We ran HSE on the (11-20) surface of KScSe2 (R3m) (13.8 Å film) and found that its calculated smallest direct gap is 2.482 eV.

We ran r2SCAN+D3(BJ) on Cu2 O5 Y2 (100) (C2/m) (17.2-Å-thick slab) and found that its work function is 4.92 eV.

When the point defect Na_Cu in L12 AuCu3 (Pm-3m) (1 of 24 replaced) is calculated with HISS, the density of states within about 0.4 eV of the Fermi level is 0.225 states/eV per atom.

When C1 Mo2 N1 Ti2 (010) (Imm2) (4.2-Å-thick slab) is calculated with GGA-PBEsol, the density of states within about 0.2 eV of the Fermi level is 0.800 states/eV per atom.